We ran G0W0 with spin-orbit coupling on PbGe3Se4 in Pm, No. 6 and found that its theoretical band gap is 1.02 eV.